Calculated properties

* orthorhombic palladium silicide (PdSi) (Pnma), freestanding 0.86 nm thick membrane with (010) surface orientation, made, 5-layer slab at 300 K, current in the [100] direction, from site projections within atomic spheres: r2SCAN meta-GGA relative contribution of atomic layer 1 from the top (palladium and silicon) to the ballistic conductance 24.3 %, relative contribution of atomic layer 2 from the top (palladium and silicon) to the ballistic conductance 18.0 %, relative contribution of atomic layer 3 from the top (palladium and silicon) to the ballistic conductance 15.4 %
* gaseous As(OH)2, name: dihydroxoarsenic: binary-encounter-Bethe (BEB) theory on G0W0 levels//ωB97X-D3(BJ) (remark: not checked against measurements) Maxwellian electron-impact ionization rate coefficient at Te = 2 eV 3.2e-16 m³/s, Maxwellian electron-impact ionization rate coefficient at Te = 3 eV 2e-15 m³/s, Maxwellian electron-impact ionization rate coefficient at Te = 5 eV 1.1e-14 m³/s, Maxwellian electron-impact ionization rate coefficient at Te = 10 eV 5.4e-14 m³/s
* wurtzite AlN (P6_3mc), Al vacancy next to a Sc atom occupying an Al lattice site (V(Al)–Sc(Al)), charge -2, spin 1/2, about C1 symmetry, nucleus: N with 4 Al at 1.89 to 1.90 Å, 2.89 Å from the atom with the most spin: PBEsol on HSE06 geometries ¹⁴N Fermi contact hyperfine constant 3.11 MHz, ¹⁴N anisotropic hyperfine constant b (A∥ = a + 2b) 2.13 MHz, ¹⁴N NQCC -0.06 MHz, spin density integrated over the atom's Voronoi cell 0.039 electrons
* O on N's site near the interface of Al2O3 on Al0.25Ga0.75N(0001), 3.6 Å into the Al0.25Ga0.75N from interface 1, the Ga face, (0001), of Al0.25Ga0.75N against Al2O3: TASK (remark: one site in one model; shallow levels aren't counted) equilibrium trap charge state with the Fermi level at Ev of Al0.25Ga0.75N 1 e, most stable defect charge when the Fermi energy is at the bottom of the Al0.25Ga0.75N conduction band -1 e
* non-crystalline In–Ga–Zn oxide with [In]:[Ga]:[Zn] = 3:1:1, O atom (neighbours Ga at 1.85 Å (which has 3 O), Ga at 1.89 Å (4 O), In at 2.24 Å (4 O); 2.6 Å from the defect) at an O vacancy with one H 3.0 Å away (charge 0; as H on metal; the missing O was bonded to 2 In, 1 Ga and 1 Zn; the metals nearest to the vacant site are In at 2.0 Å, In at 2.1 Å, In at 2.5 Å, Zn at 2.6 Å and Ga at 3.2 Å): r2SCAN meta-GGA (remark: a learned potential made the glass; this form is never the stable one in HSE06) integrated s spin density within the atom's PAW sphere 0.006 electrons, p-projected spin density integrated over the atomic PAW sphere 0.044 electrons
* monoclinic HfO2 (P21/c), Sc on Hf's site next to Sn on Hf's site, charge -1, atom: Sc with 7 O at 2.06 to 2.33 Å, part of the defect: r2SCAN meta-GGA QTAIM atomic charge of Sc in the ground state 2.11 e
* a-SiO2 slab with a trimethylsilyloxy surface density of 2.1/nm² and a surface OH density of 2.1/nm², etch step (*O)3Si(OH) + HF(g) + H2O(g) → (*O)2SiF(OH) + *OH + H2O(g) (HF breaking the Si-O back bond, with H2O as the proton's relay), four-coordinate Si site, Si-O = 1.60/1.61/1.62/1.65 Å in the initial state, 1.61 Å bond dissociates, 1.45 nm² periodic cell: r²SCAN+rVV10 (remark: one patch of a glass that a learned potential made; one site of one small amorphous model) Si–F distance of the newly created bond at the product geometry 1.60 Å, O–H distance of the newly created bond at the product geometry 0.96 Å
* reaction MoCp(CO)2(NO)* → Mo(cyclo[CCHCHCHCH])(CO)2(NO)* + H* on Mo(110) precovered with 9.1 CO per nm², slab cell with a surface area of 1.75 nm²: harmonic transition-state theory on rev-vdW-DF2 (remark: this method missed its lab check on clean surfaces' barriers; an adsorbed state may be short-lived; the barrier may be too high, as the path starts above the reactants' lowest state; the layer rearranges into a higher form than its reference, and a lower one may exist; may be too fast, as any rise to the separated fragments isn't counted) log10 of the forward rate constant in s⁻¹ at 200 °C -14.8, log10 of the forward rate constant in s⁻¹ at 300 °C -10.0, log10 of the forward rate constant in s⁻¹ at 400 °C -6.7
* the reaction IrO(MeCp)* → IrO* + (MeCp)* on Ir(111): harmonic transition-state theory on rev-vdW-DF2 (remark: this method missed its lab check on barriers; an adsorbate's ring lies on the surface, and has nearly left its metal; the path may rise further; only an estimate, as no saddle converged) log10 of the forward rate constant in s⁻¹ at 200 °C 2.8, log10 of the forward rate constant in s⁻¹ at 300 °C 4.9, log10 of the forward rate constant in s⁻¹ at 400 °C 6.3
* Si vacancy near the interface of nitrided SiO2 on Si(110), Si side of interface 1, 2.7 Å in, site bound to 4 Si: r2SCAN meta-GGA (remark: one site in one model; one charge is only metastable; a nearby site is lower; a lower state of another sort isn't counted; the same calculation in HSE06 missed its lab check) trap energy ET − EV for the -1/-2 transition, referenced to the Si valence band 0.92 eV
* the reaction H2* + Cl* → HCl* + H* on Sc/Si-terminated ScSi(010) (axes c < a < b): rev-vdW-DF2 (remark: this method missed its lab check; freeing the products takes more than this barrier; probably too high; no saddle, and the path may rise further; a reactant or product has no intact minimum) peak energy of the proposed reaction pathway with respect to the separately adsorbed reactants 2.03 eV
* amorphous indium zinc oxide with an atomic In:Zn ratio of 1:2, Zn atom (bonded to 4 O; 2.88 Å from the defect) at interstitial H (charge -1; as H on metal; nearest metals Zn at 1.6 Å, In at 1.8 Å, Zn at 2.4 Å, Zn at 2.9 Å and Zn at 3.1 Å): LAK on r²SCAN geometries (remark: such values missed their lab check; a learned potential made the glass; usually not the lowest form at this charge) ⁶⁷Zn quadrupole coupling constant (C_Q) 25.8 MHz
* c(4×4)β reconstruction of clean GaAs(001), reaction NH2N(CH3)2(g) → NH2* + N(CH3)2* (dissociative adsorption) at the two atoms of one dimer (bare As and bare As), at the center dimer of a dimer block, 1.28 nm² supercell: r²SCAN+rVV10 zero-point correction to E_ads before reaction 0.04 eV
* the reaction CH2C(CH2)NH* → CH2C(CH2)N* + H* on Ni/Si-terminated NiSi(010) (axes b < a < c): optB88-vdW//rev-vdW-DF2 (remark: the same calculation in rev-vdW-DF2 missed its lab check) forward activation barrier from the adsorbed reactant 1.14 eV
* amorphous Al2O3 with a surface OH density of 7.2 nm⁻², band of the Al-O stretch of OH bonded to Al (mixed with the motion of the slab's own bonds; the higher in wavenumber of 2 such; one mode per cell) at the reacting site before the step O-H* + HfCl4 → O-HfCl3* + HCl, 1.1 nm² per periodic cell: r²SCAN+rVV10 (remark: one small patch, and a learned potential made the glass; other bonds also changed, which the equation doesn't show) mean internuclear distance r of the bonds taking part in the stretch 1.716 Å, Cartesian interatomic force constant along the bond 21.6 eV/Å², assigned motion's contribution to the vibrational band 65 %
* C dangling bond (three Si back bonds) near the interface of SiO2 with the polar faces of 4H-SiC, 0.8 Å into the 4H-SiC from interface 2, the C face, (000-1), of 4H-SiC against SiO2, total charge 0, reaction: C-H + NH3 → C-NH2 + H2: r2SCAN meta-GGA (remark: one path at one site in one model; not checked against measurements) initial state (IS) energy with the noninteracting neutral passivated defect and NH3 gas molecule as the reference 0.16 eV, energy of the transition state with respect to a lone neutral passivated site and a free NH3 molecule 4.97 eV, EFS relative to isolated neutral passivated site + NH3(g) 1.87 eV